Computed values

r²SCAN run on YPt2ZnGa2 [P-3m1] finished: absorption of a small sphere in water (400 to 700 nm) = 24 μm²/μm³, absorption of a small sphere in water (700 to 1350 nm) = 4.1 μm²/μm³